Computed values

[PBEsol] Ni6In2N (space group Fm-3m), V_N⁰ center, 36-atom cell (remark: doubtful: the average over energy may be far from the value at the Fermi level itself, and can even change the other way): N(E) within ~0.4 eV of E_F = 0.624 states/eV per atom
[PBEsol] HfCo4Ga3 (space group P4/mmm), W_Hf center, 1 in 4: N(E) within ~0.4 eV of E_F = 0.634 states/eV per atom, degree of spin polarisation around E_F = 16.29 %, total magnetic moment per cell = 6.484 μB, largest local magnetic moment (spin contribution) = 0.448 μB
[r2SCAN+SOC] Hf5Mo5Ge6 (space group P321), V_Mo⁰ center (13-fold site), 32-atom cell: N(E) within ~0.4 eV of E_F = 0.574 states/eV per atom
[r2SCAN+SOC] Pd4Au2Cu5 (space group C2/m): N(E) within ~0.4 eV of E_F = 0.389 states/eV per atom
[r2SCAN] TiPd7 (space group Fm-3m): N(E) within ~0.4 eV of E_F = 0.981 states/eV per atom
[LDA] Ag14InSn (space group P4/mmm), V_Ag⁰ center (site 1 of 5), 32-atom cell: N(E) within ~0.4 eV of E_F = 0.298 states/eV per atom
[r2SCAN] Au2Zn2In (space group I4/mmm): N(E) within ~0.4 eV of E_F = 0.309 states/eV per atom
[HSE06] Mn2Fe4PdNi5 (space group P2/m), Re_Mn center, 1 in 4: N(E) within ~0.4 eV of E_F = 0.390 states/eV per atom, degree of spin polarisation around E_F = -14.93 %, total magnetic moment per cell = 41.73 μB, largest local magnetic moment (spin contribution) = 3.920 μB
[BEEF-vdW] MnNi14As (space group P4/mmm), V_Ni⁰ center (site 3 of 5), 32-atom cell: N(E) within ~0.4 eV of E_F = 1.303 states/eV per atom, degree of spin polarisation around E_F = -46.82 %, total magnetic moment per cell = 19.99 μB, largest local magnetic moment (spin contribution) = 3.316 μB
[revTPSS] Ti2Ir6B (space group Fm-3m), Sc_Ti center, 1 in 8: N(E) within ~0.4 eV of E_F = 0.356 states/eV per atom
[vdW-DF-C09] NbWMo2C2 (space group P21), V_Mo⁰ center (site 1 of 2), 24-atom cell: N(E) within ~0.4 eV of E_F = 0.491 states/eV per atom
[r2SCAN] Fr2WF6 (space group Fm-3m), V_Fr⁰ center, 36-atom cell (remark: doubtful: the average over energy may be far from the value at the Fermi level itself, and can even change the other way): N(E) within ~0.4 eV of E_F = 0.961 states/eV per atom
[PBEsol] Lu2Cu2O5 (space group C2/m): N(E) within ~0.4 eV of E_F = 0.242 states/eV per atom
[N12] Y6Ag6Al15Ge (space group P1): N(E) within ~0.4 eV of E_F = 0.386 states/eV per atom
[HSE06] Ti4V2C3N3 (space group P3m1), neutral C-on-N antisite (site 3 of 3), 48-atom cell: N(E) within ~0.4 eV of E_F = 0.321 states/eV per atom
[TM] Pd12Sn3Bi (space group P4/mmm), neutral Pd interstitial, 32-atom cell: N(E) within ~0.4 eV of E_F = 0.333 states/eV per atom